Simulation summary

- AgAl<sub>5</sub>S<sub>8</sub> [F-43m]: r2SCAN formation energy per atom -1.13 eV per atom
- PrCoAl4 [Pmma]: r2SCAN mean formation energy of a set of vacancies 1.34 eV
- MgAl(HPO4)(PO4)·2H2O [P21]: r2SCAN total magnetic moment per atom 0.00 Bohr magnetons per atom
- Na<sub>4</sub>HgSe<sub>3</sub> [Cc]: r2SCAN+rVV10 total magnetic moment per atom 0.00 Bohr magnetons per atom
- CuGeAsSe [R3m]: r2SCANh total magnetic moment per atom 0.00 Bohr magnetons per atom
- half-Heusler LaPtBi [F-43m]: r2SCAN+rVV10 formation energy per atom -1.15 eV per atom
- AuSiP [R3m]: r2SCAN shear elastic modulus 43 GPa, modulus of elasticity 110 GPa
- Ag2CdSiSe2S2 [C2]: r2SCAN+rVV10 crystallographic density D<sub>x</sub> 5.12 g/cc, energy relative to competing phases 36 meV per atom, cohesive energy 3.48 eV per atom
- Ca<sub>3</sub>Fe<sub>3</sub>N<sub>5</sub> [P-1]: r2SCAN formation energy per atom -0.73 eV per atom
- Cu<sub>8</sub>AgAl<sub>27</sub>As<sub>18</sub>Se<sub>18</sub> [P-4m2]: r2SCANh calculated energy band gap 2.03 eV
- VMo2O8 [C2/m]: r2SCAN+rVV10 crystallographic density D<sub>x</sub> 4.35 g/cc, energy relative to competing phases 56 meV per atom, cohesive energy 5.81 eV per atom, D(E<sub>F</sub>) 0.10 per eV per atom
- TbNiGe<sub>2</sub> [Cmcm]: PBEsol shear elastic modulus 49 GPa, modulus of elasticity 128 GPa